Computed values

When strontium tin sulfide (Sr$_2$SnS$_5$) (P2$_1$2$_1$2, orthorhombic) is calculated with r2SCAN meta-GGA, the single-crystal elastic constant C11 is 93.4 GPa, the single-crystal elastic constant C12 is 29.5 GPa, the single-crystal elastic constant C13 is 34.8 GPa, the single-crystal elastic constant C22 is 69.8 GPa, the single-crystal elastic constant C23 is 30.4 GPa and the single-crystal elastic constant C33 is 75.8 GPa.
When iron platinum oxide (FePt$_3$O$_8$) (P6$_3$mc, hexagonal) is calculated with r2SCAN meta-GGA, the single-crystal elastic constant C11 is 284 GPa, the single-crystal elastic constant C12 is 117 GPa, the single-crystal elastic constant C13 is 78.6 GPa, the single-crystal elastic constant C33 is 129 GPa and the single-crystal elastic constant C44 is 52.4 GPa.
We ran r2SCAN+rVV10 on MgTeO$_3$·6H$_2$O (R3, rhombohedral) and found that its single-crystal elastic constant C11 is 75.9 GPa, its single-crystal elastic constant C12 is 41.7 GPa, its single-crystal elastic constant C13 is 20.3 GPa, its single-crystal elastic constant C33 is 43.1 GPa, its single-crystal elastic constant C44 is 8.7 GPa and its single-crystal elastic constant C14 is -1.5 GPa.
When potassium antimonide (KSb) (P2$_1$/c, monoclinic) is calculated with r2SCAN+rVV10, the single-crystal elastic constant C44 is 8.4 GPa, the single-crystal elastic constant C55 is 9.3 GPa, the single-crystal elastic constant C66 is 5.5 GPa, the single-crystal elastic constant C15 is 5.3 GPa, the single-crystal elastic constant C25 is -2.4 GPa and the single-crystal elastic constant C35 is -5.1 GPa.